{"formula": "MgNiRhSn", "sg": "F-43m, #216", "xc": "r2SCAN", "elastic shear modulus [GPa]": 28.0, "elastic modulus (E) [GPa]": 78.9, "Poisson's ratio (μ)": 0.41, "density [g/cm³]": 8.41, "incompressibility K [GPa]": 146, "universal anisotropy index A^U": 64}